1. amorphous SiO2 with 4.1 OH per nm², CF3C2H4SH adsorbed, 1.45 nm² cell, gas at 10 Pa: transition-state theory on r²SCAN+rVV10 (remark: not checked against measurements; one patch of a glass that a learned potential made; the slab has a lower form) log10(θ) at adsorption-desorption equilibrium for the intact molecule, 250 °C, reactions ignored -6.3
2. OH/NH-covered β-Si3N4(0001), with 6.0 OH nm⁻² and 6.0 NH nm⁻², MoO2Cl2 adsorbed on a full inhibitor layer of (dimethylamino)trimethylsilane (bound by SiMe3(NMe2) + H* → SiC3H9* + C2H7N; 2.0 per nm²), less one molecule per cell,, 10 Pa gas pressure, 1.50 nm² cell: transition-state theory on r²SCAN+rVV10 (remark: not checked against measurements; the slab has a lower form; with estimated vibrations) log10(θ) at adsorption-desorption equilibrium for the intact molecule, 400 °C, reactions ignored -7.2